Computed values

Compound	Case	Functional	Remark	Al-O bond length (min) [angstrom]	Longest Al–O bond [angstrom]	Al–F bond length to the adsorbate [angstrom]
pristine α-Al2O3(0001)	surface Al atom (bonded to 3 O, and to F of the adsorbate; 0.4 Å above the adsorbate-free surface's top heavy atom) beside intact adsorbed SiF4, surface coverage 0.73 nm⁻²	r2SCAN+rVV10	partly dissociated, with a bond stretched by over 18%; a bond of the surface opens	1.69	1.86	1.76